{"compound": "LiAgPb2I6", "space_group": "R3", "method": "DFT-LDA", "remark": "doubtful: it includes the strain energy of another functional's geometry", "formation energy from the elements [eV per atom]": -0.9}
{"compound": "scheelite-type BaWO4", "space_group": "I41/a", "measured": "formation enthalpy = -407.7 kcal/mol (298 K)", "method": "optPBE-vdW", "formation energy from the elements [eV per atom]": -2.9}
{"compound": "Ca4Cu4Sb3As", "space_group": "I4mm", "method": "DFT (PBEsol)", "formation energy from the elements [eV per atom]": -0.7}
{"compound": "Hf4C2AsTe", "space_group": "P-6m2", "method": "DFT (PBEsol)", "formation energy from the elements [eV per atom]": -1.0}
{"compound": "φ-AgIn2", "space_group": "I4/mcm", "method": "r2SCAN+rVV10", "formation energy from the elements [eV per atom]": 0.0}
{"compound": "KN3", "space_group": "P4/mmm", "measured": "KN3 (I4/mcm): formation enthalpy = -0.33 kcal/mol", "method": "PET-OMat-S (machine-learned potential)", "formation energy from the elements [eV per atom]": -0.2}
{"compound": "KRb3Mg4Bi4", "space_group": "I4mm", "method": "hybrid DFT (HSE06)", "formation energy from the elements [eV per atom]": -0.6}
{"compound": "Ni2Pd7", "space_group": "Fmmm", "method": "MACE-MPA-0 (machine-learned potential)", "formation energy from the elements [eV per atom]": 0.0}
{"compound": "V3In", "space_group": "Cmmm", "method": "DFT (r2SCAN)", "formation energy from the elements [eV per atom]": 0.1}
{"compound": "CsAsS2", "space_group": "R-3m", "method": "vdW-DF-C09", "formation energy from the elements [eV per atom]": -0.8}
{"compound": "Rh3Zn2Sb", "space_group": "P-3m1", "method": "DFT (PBEsol)", "formation energy from the elements [eV per atom]": -0.4}
{"compound": "Ca2PdZn2", "space_group": "Immm", "method": "r2SCAN+SOC", "formation energy from the elements [eV per atom]": -0.5}
{"compound": "Pd3CuGa2", "space_group": "P4/mmm", "method": "hybrid DFT (HSE06)", "formation energy from the elements [eV per atom]": -0.6}
{"compound": "TiZn", "space_group": "Cmmm", "method": "TPSS", "formation energy from the elements [eV per atom]": -0.2}
{"compound": "Ta2WCN2", "space_group": "Amm2", "method": "SCAN", "remark": "doubtful: it includes the strain energy of another functional's geometry", "formation energy from the elements [eV per atom]": -0.9}
{"compound": "MgScInAl", "space_group": "Pmmm", "method": "r2SCAN+D3(BJ)-ATM", "formation energy from the elements [eV per atom]": -0.4}
{"compound": "LaCu3Si", "space_group": "P4mm", "method": "DFT-LDA", "remark": "doubtful: it includes the strain energy of another functional's geometry", "formation energy from the elements [eV per atom]": -0.3}
{"compound": "YAgTe2", "space_group": "Pmm2", "method": "DFT (PBEsol)", "formation energy from the elements [eV per atom]": -0.8}
{"compound": "Sr2N2Cl", "space_group": "C2/c", "method": "PET-OMAD-S (machine-learned potential)", "formation energy from the elements [eV per atom]": -1.3}
{"compound": "MgCu2Se2", "space_group": "R-3m", "method": "DFT (PBEsol)", "formation energy from the elements [eV per atom]": -0.5}
{"compound": "BaIrNiGa", "space_group": "R3m", "method": "GAM", "formation energy from the elements [eV per atom]": -0.1}
{"compound": "V4Se5S3", "space_group": "Cm", "method": "vdW-DF2", "formation energy from the elements [eV per atom]": -0.8}
{"compound": "W2TiC2Si", "space_group": "Amm2", "method": "r2SCAN+SOC", "remark": "doubtful: it includes the strain energy of another functional's geometry", "formation energy from the elements [eV per atom]": -0.1}
{"compound": "θ-Al2Cu", "measured": "formation enthalpy = -9.75 kcal/mol (298 K)", "method": "TM", "formation energy from the elements [eV per atom]": -0.1}
{"compound": "Na2BeS2", "space_group": "Ibam", "method": "mBEEF", "formation energy from the elements [eV per atom]": -1.3}
{"compound": "Al3BN2Sb2", "space_group": "P3m1", "method": "DFT (PBEsol)", "formation energy from the elements [eV per atom]": -0.3}
{"compound": "In2Ga2PSbAs2", "space_group": "Pm", "method": "hybrid DFT (HSE06)", "formation energy from the elements [eV per atom]": -0.3}
{"compound": "Al5Sb2As3", "space_group": "Cm", "method": "DFT (r2SCAN)", "formation energy from the elements [eV per atom]": -0.5}
{"compound": "W2CrMo3", "space_group": "Amm2", "method": "DFT (r2SCAN)", "remark": "doubtful: the reference from which the result counts may be unsound", "formation energy from the elements [eV per atom]": 0.1}
{"compound": "HfTa3Ga4Sb4", "space_group": "I4mm", "method": "OFR2", "formation energy from the elements [eV per atom]": -0.2}
{"compound": "L12 AuAg3", "method": "hybrid DFT (HSE06)", "formation energy from the elements [eV per atom]": 0.0}
{"compound": "MoIrPt8", "space_group": "P4/m", "method": "DFT (r2SCAN)", "formation energy from the elements [eV per atom]": -0.1}